{"compound": "reaction NiCp(NO)* + H* → Ni(NO)* + CpH* on Al/Ni-terminated NiAl(110) precovered with 10.7 H per nm²", "system": "0.94 nm² cell", "method": "RPBE//rev-vdW-DF2", "remark": "the layer rearranges into a higher form than its reference, and a lower one may exist; the path's real top is probably higher; the barrier may be too low, as DFT didn't follow the whole path; a lower path may have been missed; only an estimate, as no saddle converged", "reaction barrier referenced to the separately adsorbed reactants [eV]": 1.48}
{"compound": "gas-phase reaction Ti(CH₃O)I₃ + CH₃OH → Ti(CH₃O)₂I₂ + HI", "method": "transition-state theory with Eckart tunneling on PBE0-D3(BJ)//ωB97X-D3(BJ)", "remark": "the same calculation in ωB97M-V missed its lab check on rates", "log10 rate constant (cm3 molecule-1 s-1, 100 °C, high-P limit)": -15.1, "log10 rate constant (cm3 molecule-1 s-1, 200 °C, high-P limit)": -14.9, "log10 rate constant (cm3 molecule-1 s-1, 300 °C, high-P limit)": -14.8, "log10 rate constant (cm3 molecule-1 s-1, 400 °C, high-P limit)": -14.6}
{"compound": "a-Si₃N₄ (NH₂ areal density = 4.3 nm⁻², NH areal density = 4.3 nm⁻²)", "system": "etch step (*N)2(*NH)SiF + HF(g) + NH3(g) → (*N)2SiF2 + *NH2 + NH3(g) (HF breaking the Si-N back bond (to *NH), with NH3 as the proton's relay), at the Si that starts bonded to F at 1.61, N at 1.70, N at 1.78 and N at 1.82 Å, whose 1.70 Å bond breaks, 1.16 nm² cell", "method": "r2SCAN+rVV10", "remark": "one patch of a glass that a learned potential made; one site of one small amorphous model; other bonds change too; the saddle covers only a later part of the step; the saddle may be that of another motion; the surface is metastable, as it has a lower form", "out-of-plane dipole change per cell at the transition state (relative to the surface before reaction, positive outwards) [e Å]": -0.33, "charge q on the reacting Si at the TS geometry by Hirshfeld partitioning [e]": 0.56, "charge q on the reacting F at the TS geometry by Hirshfeld partitioning [e]": -0.19}
{"compound": "aqueous HF cleaving the Si-Si bond of SiH(NH₂)₂-SiH₃ (silicon-rich nitride, cluster model)", "system": "3 further explicit waters, etchant at 1 mol/L, associative path", "method": "r2SCAN-D4/SMD//B3LYP-D4", "remark": "this method missed its lab check", "ΔG of the reactant complex vs. separated reactants (25 °C) [kJ mol⁻¹]": 2.3, "relative Gibbs energy of TS1 (Si-F formation, 25 °C, separated reactants taken as zero) [kJ mol⁻¹]": 6.6, "Gibbs energy change from the separated reactants to the first intermediate (adduct) at 25 °C [kJ mol⁻¹]": -45.3, "free energy of intermediate 2 (an adduct) with respect to the isolated reactants at 25 °C [kJ mol⁻¹]": -1.5, "TS3 free energy referenced to the free reactants (Si-O bond making, 25 °C) [kJ mol⁻¹]": 6.0, "Gibbs free energy of the third intermediate (adduct) relative to the separated reactants at 25 °C [kJ mol⁻¹]": -67.4}
{"compound": "HfZrO₄ (hafnium zirconate)", "space_group": "Pc, #7", "system": "C_O center, on the O site with 2 Hf + 2 Zr neighbours at a mean 2.19 Å, net spin 1 μB at charge +5 and 0 μB at charge +4", "method": "r2SCAN + one-dimensional multiphonon theory with HSE06 coupling", "remark": "it has rearranged away from the named sites; one charge is never the lowest (negative U); an unsure charge correction; a lower structure may be missing; other routes probably dominate; such values missed their lab check badly, and real capture can be far faster", "σn(T = 300 K) for direct multiphonon capture of an electron at a defect of charge +5 [cm²]": 8.4e-22}
{"compound": "interstitial H in amorphous In-Si-Zn-O with an In:Si:Zn atomic ratio of 3:1:2", "system": "mean over sites", "method": "DD-PBE0", "remark": "a learned potential made the glass; not checked against measurements; some of its traps are shallow in r2SCAN, and may ionise in a larger cell", "relative energy of OH beside two trapped electrons with respect to the hydride (q = -1) [eV]": -0.47}
{"compound": "reaction [CH3][N]1[SiH]2[N]([CH3])[C]12[CH3]* → [CH3][N]1[Si]2[N]([CH3])[C]12[CH3]* + H* on Ni/Si-terminated NiSi(010) (axes b < a < c)", "method": "r2SCAN+rVV10//rev-vdW-DF2", "remark": "the same calculation in rev-vdW-DF2 missed its lab check; a pose with a barely broken bond is lower; it probably has a faster way to split", "transition-state energy relative to the adsorbed reactant [eV]": 0.67}
{"compound": "HfF₄(100)", "system": "reaction Hf(OH)3* + F* + H2O(g) → Hf(OH)4* + HF(g) at a top Hf atom (originally bonded to 6 F), 1.52 nm² cell", "method": "ωB97M-V//r2SCAN+rVV10", "remark": "not checked against measurements", "ΔE_uptake of the ligand [eV]": 0.39}
{"compound": "Si₂CN₄ (silicon carbodiimide nitride)", "space_group": "Aea2, #41", "system": "vanadium-on-silicon substitution", "method": "DD-RSH-CAM", "remark": "this method missed its lab check", "maximum stable charge state, q_max [e]": 1}
{"compound": "Ge(001)–HfO₂ interface", "system": "Ge atom (bonded to 1 P at 2.40 Å and 3 Ge at 2.44 to 2.47 Å; bonded to the added P; 1.9 Å into the Ge from the interface) at a Ge dangling bond (backed by two Ge and one O) with P in place of the Ge (charge 0; 0.3 Å into the Ge from the interface) in a stack", "method": "HSE06 ΔSCF", "remark": "atoms' shifts narrowly missed their lab check; one small model of the interface; includes a wider rearrangement of the stack", "Ge 2p binding energy minus its mean over interior atoms of the germanium without the defect [eV]": -0.06}
{"compound": "dissociative loss of Cl from Al(N(CH₃)₂)3Cl* to Al(N(CH₃)₂)3* + Cl* on Al-terminated ZrAl₃(110) of D0₂₃ type", "method": "r2SCAN+rVV10//rev-vdW-DF2", "remark": "the same calculation in rev-vdW-DF2 missed its lab check", "transition-state energy relative to the adsorbed reactant [eV]": 0.77}
{"compound": "OH/Si(111) at 1 ML coverage (one OH atop each surface Si)", "system": "band of the Hf-O stretch of O bonded to Hf and Si (mixed with the motion of the slab's own bonds; one mode per cell) at the reacting site after the step O-H* + HfCl4 → O-HfCl3* + HCl, 1.2 nm² cell", "method": "rev-vdW-DF2", "remark": "an idealized termination; the product may have lower forms", "average length of the bonds undergoing the stretching vibration [Å]": 1.965}
{"compound": "Mo(110)/monoclinic HfO₂(010)/Mo(110) heterostructure with 5.6 added O atoms per nm² and Mg replacing one Hf atom", "system": "10.6 Å from the electrode's outer plane at interface 2, in the monoclinic HfO2, at a site bonded to 7 O, 9.4×10¹³ per cm²", "method": "HSE06", "remark": "one site in one model; includes a wider rearrangement of the stack; a lone defect's would differ; a hybrid's energy for a metal is a doubtful reference; not checked against measurements", "formation energy at the electrode Fermi energy with respect to hexagonal close-packed Mg and Hf [eV]": 2.38}
{"compound": "AlH(CH₃)₂ coadsorbed with a pre-existing acetylacetonate adlayer (2.5 acac per nm²) on an Al/Sc-terminated Al₃Sc(111) slab", "system": "2.03 nm² cell, acac: acetylacetonate", "method": "RPBE//rev-vdW-DF2", "remark": "the same calculation in rev-vdW-DF2 missed its lab check on clean surfaces", "adsorption energy (negative values indicate binding) [eV]": -0.65}
{"compound": "single GaSe-type InS layer on a single ZrSe₂ layer in antiparallel orientation and AbC BaaB registry", "system": "sites lettered from the bottom, anions in capitals, strained to a common lattice", "method": "HSE06 on r2SCAN+rVV10 geometries", "remark": "not checked against measurements", "computed energy gap [eV]": 1.30}
{"compound": "(0001)-oriented GaN with +3.0% in-plane lattice strain and an otherwise H-covered surface", "system": "reaction NH3(g) + CH3* → NH2* + CH4(g) (exchange with a surface group; the molecule's H atom bonds to the surface group's C atom, and the rest of the molecule stays on the surface) at a surface Ga atom, H on three top atoms in four, a neighbouring Ga bears H, 1.11 nm² cell", "method": "r2SCAN+rVV10", "remark": "not checked against measurements", "Ea (relative to the adsorbed state) [eV]": 1.49, "apparent activation energy (TS relative to the separated reactants) [eV]": -0.43, "reverse activation energy from the adsorbed products [eV]": 0.26}
{"compound": "H interstitial at the SiO₂/Si₀.₅Ge₀.₅(001) interface (Si₀.₅Ge₀.₅ strained to Si)", "system": "1.1 Å into the amorphous SiO2 from interface 2, bonded to 1 O at charge +1, bonded to 1 Si at charge -1", "method": "TASK", "remark": "one site in one model; its rebonding leaves an atom further out short of a bond; the same calculation in HSE06 missed its lab check", "Fermi level position above the Si₀.₅Ge₀.₅ VBM where the stable charge state changes between 0 and -1 [eV]": 0.14}
{"compound": "Ge-O bond breaking by HF(aq) in SiGe modeled as a Ge(SiH₃)₃-OH cluster", "system": "3 further explicit waters, etchant at 1 mol/L, direct path with no adduct", "method": "ωB97M-V/SMD//B3LYP-D4", "remark": "this method missed its lab check", "ΔG of the reactant complex vs. separated reactants (25 °C) [kJ mol⁻¹]": 17.7, "Gibbs free energy of the transition state (Ge–F formation, Ge–O cleavage, 4 H transfers) relative to the separated reactants at 25 °C [kJ mol⁻¹]": 70.4, "relative Gibbs energy of the post-reaction complex (25 °C, separated reactants as zero) [kJ mol⁻¹]": 2.2}
{"compound": "clean amorphous HfO₂ after addition of HBr at 0.8 nm⁻²", "system": "recoil ejection of Br from the surface, kick along the outward normal to the Br atom, which has 1 Br-Hf bond to the surface and is outermost, 1.19 nm² cell at 0 K", "method": "r2SCAN molecular dynamics", "remark": "not checked against measurements; it probably comes clear as an ion, and the cost of making it neutral is counted; the fragment may still share charge with the slab where its flight was stopped; a learned potential made the glass", "Eth for recoil ejection [eV]": 5.52, "ratio of the threshold recoil energy Tth to the fixed-atom removal energy E_rem": 1.11}
{"compound": "amorphous InGaZnO_x (In/Ga/Zn molar ratio 1/4/1)", "system": "O atom (bonded to 2 Ga and 2 Zn; 2.70 Å from the defect) at interstitial H (charge -1; as H on metal; nearest metals Ga at 1.7 Å, Zn at 1.9 Å, Ga at 2.5 Å, Ga at 2.6 Å and Ga at 3.2 Å)", "method": "r²SCAN", "remark": "such values missed their lab check; a learned potential made the glass; usually not the lowest form at this charge", "¹⁷O quadrupolar coupling constant C_Q [MHz]": -3.89, "quadrupolar asymmetry parameter ηQ": 0.76}
{"compound": "dissociation of adsorbed N₂H₄ into adsorbed NH₂NH and H on Ir(111) with 1.9 preadsorbed Cp ligands per nm²", "system": "1.61 nm² cell", "method": "rev-vdW-DF2", "remark": "this method missed its lab check on clean surfaces' barriers; the layer has a lower arrangement that the search missed; the clean surface's cell may differ in width", "transition-state destabilization relative to the clean surface, both energies referenced to the gas (positive = less stable) [eV]": 0.44}
{"compound": "fluorite calcium difluoride", "system": "Hᵢ center, net spin 0 μB at charge +1 and 1 μB at charge 0", "method": "HSE06", "remark": "one charge is never the lowest (negative U); such values missed their lab check", "E_rel (q = +1, from the q = 0 geometry) [eV]": 6.05}
{"compound": "monoclinic zirconium oxide", "system": "Ba_Zr center, net spin 2 μB at charge +2 and 1 μB at charge +1", "method": "r²SCAN", "remark": "the same atoms are lower as another defect; one charge would lose its carrier to a band; the host itself traps this carrier about as well; this method missed its lab check", "(+2/+1) charge transition level above the VBM [eV]": -0.07, "(+2/+1) charge transition level below the CBM [eV]": 4.22}
{"compound": "clean RuAl(110)", "system": "ordered monolayer of the alkyne C20H38 (R-C≡CH → RCC* + ½ H2, R = octadecyl), 3.99 molecules per nm², 1 per cell", "method": "BEEF-vdW on rev-vdW-DF2 geometries", "remark": "this kind of calculation missed its lab check; r2SCAN+rVV10's magnetism here may be an artefact; such changes were mostly too negative", "work function shift ΔΦ on coating [eV]": -0.64}
{"compound": "ScAl", "space_group": "Pm-3m", "system": "free-standing 0.84 nm thick (100) film, 5 atomic layers, both faces Al-terminated, 300 K, current along [011]", "method": "PBEsol on rescaled r2SCAN geometries", "remark": "not checked against measurements", "ballistic electrical conductance per unit transverse length [G₀/nm]": 5.57, "Sharvin conductance per unit area [×10¹⁵ S/m²]": 0.516, "area-normalized ballistic conductance relative to bulk": 1.35, "conductivity relative to bulk at the same constant relaxation time": 1.29}
{"compound": "bare (100)-oriented copper surface", "system": "ordered monolayer of the phosphonic acid C11H23O3P (R-PO(OH)2 → RPO3H* + ½ H2, R = undec-10-enyl), 5.26 molecules per nm², 2 per cell", "method": "rev-vdW-DF2", "remark": "a proton has passed between the heads, so the equation gives their average form", "number of gauche dihedrals in the tail chains [per cell]": 0, "mean number of surface anchoring bonds [per molecule]": 2.5, "average length of the bonds between the molecule's oxygen and surface copper [Å]": 2.03}
{"compound": "4H-carborundum", "system": "Cl_C-V_Si complex, on the hexagonal site of C and the quasi-cubic site of Si, net spin 1 μB at charge 0 and 0 μB at charge -1", "method": "HISS", "remark": "such values missed their lab check", "vertical photoluminescence energy for electron capture at charge 0 [eV]": 0.91, "Franck-Condon photoionization energy for electron release from charge -1 [eV]": 1.84, "vertical emission energy for radiative hole capture at charge state -1 [eV]": 1.84, "vertical absorption energy for exciting a valence band electron to the defect at charge 0 [eV]": 2.77}
{"compound": "single Hf adatom on a MoTe₂ monolayer", "method": "HSE06+D3(BJ)//r2SCAN+rVV10", "remark": "the same calculation in r2SCAN+rVV10 missed its lab check on metal adatoms; the adatom is metastable, as it's lower once it enters or rearranges the surface", "adatom adsorption energy E_ads (gas-phase atom as zero, negative if bound) [eV]": -2.219}
{"compound": "SiN:H (Si-rich, amorphous, H content 13 at.%, model Si₅₂N₅₆H₁₆)", "system": "reaction Si-H + HBr → Si-Br + H2 of one molecule with one Si-H bond, at one 1.49 Å bond picked as typical, with the attacked Si bonded to 2 H and 2 N, and the leaving H to 1 Si", "method": "r2SCAN on r2SCAN+rVV10 geometries", "remark": "barely checked against measurements; the glass is a bond-switching model; probably about 0.2 eV too low, to judge by coupled cluster on molecules", "energy of the transition state with respect to the separated reactants (free molecule and glass) [eV]": 1.72, "ETS − E(lowest state of the molecule beside the bond) [eV]": 0.27}
{"compound": "W replacing Si at the CoSi₂(111)/graphene-bilayer coincidence interface (Si-terminated CoSi₂)", "system": "one solute atom per 1.10 nm², matched at 3:7 surface cells, rotated by 10.9°, graphene strained by 0.1% and 0.1%", "method": "rev-vdW-DF2", "remark": "the same calculation in r2SCAN missed its lab check; an idealized interface, with no sites tried inside the graphene", "Rice-Wang embrittlement energy per solute atom, signed negative for embrittlers and positive for cohesion enhancers, solute ending up on the CoSi₂ fracture surface [eV]": -0.01}
{"compound": "MoSi₂ (moly disilicide)", "space_group": "I4/mmm, #139", "system": "site-exchange disorder, long-range order parameter 0.76, where 1 is ordered and 0 random, begun with parallel moments", "method": "LDA on PBEsol geometries", "remark": "relaxed without spin", "average local moment magnitude [Bohr magnetons]": 0.00, "maximum absolute atomic magnetic moment [Bohr magnetons]": 0.00}
{"compound": "polar orthorhombic (Pca21) Hf0.5Zr0.5O2 with Y on 6.25% of the cation sites and H on 3.12% of the anion sites", "system": "stress-free, one quasi-random Hf15Zr15Y2O62H2 cell, single domain, axis 1 the long one and 3 along the polarization as counted from fluorite", "method": "r²SCAN", "remark": "not checked against measurements", "elastic stiffness constant C11 [GPa]": 357, "elastic stiffness constant C22 [GPa]": 389, "elastic stiffness constant C33 [GPa]": 384, "elastic stiffness constant C23 [GPa]": 128, "elastic stiffness constant C13 [GPa]": 106, "elastic stiffness constant C12 [GPa]": 138}